Calculated properties

According to PBEsol on r2SCAN+rVV10 geometries, a free-standing (001) slab of polar orthorhombic (Pca21) Hf₀.₅Zr₀.₅O₂ with 6 cation layers (P along c, Hf/Zr alternating planes, 1×2, +P face capped with 2 OH⁻ and −P face with 2 H⁺, 2×Sm_Hf and 1×V_O per 53 Å² cell, dopants in the centre layers) (remark: not checked against measurements; the doped film is only metastable; includes a rearrangement of a face) has a solution energy of Sm taking up bixbyite Sm₂O₃ and giving off monoclinic HfO₂ of -0.109 eV per Sm.
At the r2SCAN+rVV10 level, an isolated slab with 6 metal-atom layers built from bulk P42/nmc ZrO₂ in the (101) orientation (indexed using lattice parameters 3.6, 3.6 and 5.2 Å, nothing adsorbed, 2 Sm-for-Zr substitution(s) with 1 O vacancy per 45 Å² cell, dopants at the film center) (remark: not checked against measurements; the doped film is only metastable) shows a solution energy of Sm taking up bixbyite Sm₂O₃ and giving off monoclinic ZrO₂ of -0.134 eV per Sm and a vacuum-level step change abs(ΔE_vac(doped) − ΔE_vac(undoped)) of 0.06 eV.